Calculated properties

With PBEsol, we obtain for a neutral vacant Ge site in RuPd$_{2}$NiGe$_{2}$ (P$\bar{4}$m2) (calculated in a cell of 24 atoms) an average DOS within approximately ±0.4 eV of the Fermi level of 0.708 states/eV per atom. Calculations on ordered Hf$_{0.5}$Zr$_{0.5}$O$_{2}$ (P$\bar{4}$m2) with AM05 yield a computed maximum gap around the Fermi energy of 4.157 eV and a computed energy gap between occupied and unoccupied states of 4.157 eV. With PET-OMAD-S+D3(BJ) (machine-learned potential), we obtain for hafnium tetrabromide (P2/c) a volume of 29.3 Å^3/atom. With PBEsol, we obtain for the (10$\bar{1}$0) PtCu$_{5}$ surface (P$\bar{3}$m1) (t$_{film}$ = 4.5 Å) an electron work function of 4.81 eV. With PBEsol, we obtain for a sheet of ordered Sn$_{0.25}$Ge$_{0.75}$O (remark: doubtful) an E$_{vac}$ − E$_{CBM}$ of 3.08 eV. With PBEsol, we obtain for Au substituting for Ag in CoAgAl2 (P4/mmm) (under -3% of biaxial strain in the (001) plane (on the ordered crystal's own axes), 1 in 8) an average DOS within approximately ±0.4 eV of the Fermi level of 0.407 states/eV per atom, a DOS spin polarization near E$_{F}$ of 8.87 %, a net μ$_{spin}$ per cell of 2.985 μ_B and a largest local magnetic moment (spin contribution) of 0.379 μ_B. Calculations on a neutral As vacancy in RbMg2AsSe (I-4m2) (under -1% of biaxial strain in the (001) plane (on the ordered crystal's own axes), 25-atom cell, from the pure elements) with PBE (remark: doubtful: it includes the strain energy of another functional's geometry) yield an E$_{f}$ of 2.57 eV. With r2SCAN+rVV10, we obtain for a sheet of Fe$_{2}$PCl (P4mm) (number of layers: 2) (remark: doubtful) an average DOS within approximately ±0.2 eV of the Fermi level of 0.597 states/eV per atom.